{"formula": "Cs2LiFeF6", "sg": "P-3m1", "xc": "r²SCAN+U", "enthalpy of formation [eV per atom]": -2.96}
{"formula": "KSbS2", "sg": "C2/c", "xc": "PBE", "enthalpy of formation [eV per atom]": -0.76}
{"formula": "ThOsI", "sg": "P63/mmc", "xc": "r²SCAN+rVV10", "remark": "the magnetic order is undecided", "highest magnetic moment on any atom [Bohr magnetons]": 0.20, "net magnetization [T]": 0.07, "spin polarization ratio at the Fermi energy (absolute value) [%]": 16, "min(E_non-FM) − E_FM [meV per magnetic atom]": 2}
{"formula": "VOBr", "sg": "Pmmn", "xc": "r²SCAN+U+rVV10", "enthalpy of formation [eV per atom]": -1.87}
{"formula": "NaCaAs", "sg": "P-62m", "xc": "HSE06", "calculated minimum direct energy gap [eV]": 1.59, "mass density [g/cc]": 3.13}
{"formula": "Cs2OsBrClF4", "sg": "Fmm2", "xc": "r²SCAN+rVV10", "mass density [g/cc]": 5.22, "E_hull (compound itself excluded from the hull) [meV per atom]": 20, "cohesive energy [eV per atom]": 3.98}
{"formula": "EuMg2Pd", "sg": "Cmcm", "xc": "r2SCAN", "enthalpy of formation [eV per atom]": -0.48}
{"formula": "EuMg2N2", "sg": "P-3m1", "xc": "r2SCAN", "enthalpy of formation [eV per atom]": -0.92}
{"formula": "PtAuPb", "sg": "Cmcm", "xc": "r2SCAN", "volume [Å³ per atom]": 20.6}
{"formula": "BaTiO3", "sg": "Cmc21", "case": "compare: structure", "xc": "PBE against the same structure", "PBE energy relative to the lower-energy structure reported in the trial [meV per atom]": 25}
{"formula": "BaMg2P2", "sg": "P-3m1", "xc": "r2SCAN", "volume [Å³ per atom]": 25.1}
{"formula": "Na3VO4", "sg": "Pmn21", "xc": "r2SCAN", "volume [Å³ per atom]": 14.7}